Crystal  Symmetry  Case  Method  Remark  Result
Sc4CN  P2/m  neutral Sc vacancy (next to 1 C and 2 N), 24-atom cell, from the pure elements  HSE06 hybrid DFT  doubtful: it includes the strain energy of another functional's geometry  E$_{f}$ 3.06 eV
orthorhombic Cd1 Se2 Zn1  Pmn2$_{1}$  (100) face, 6.2 Å film  HSE06 hybrid DFT  -  ionization potential 6.45 eV